DFT results

vdW-DF-cx run on NiFeB in Fmmm finished: net magnetic moment μ = 0.59 μB per atom
DFT (PBE) run on elemental silver, (111)-cut slab, ~7 Å thick, outermost Ag replaced by Co finished: workfunction = 4.79 eV
DFT (PBE) run on (100)-oriented magnesium metasilicate surface in C2/m, film thickness 10.4 Å finished: surface energy = 0.92 J/m^2
DFT-LDA run on niobium disulphide in P3̄m1, two-dimensional (2D) nanosheet, 1L finished: calculated band gap = 0.00 eV; vs measured: bulk NbS2 (2H, P63/mmc): band gap 0 eV (a metal, no gap)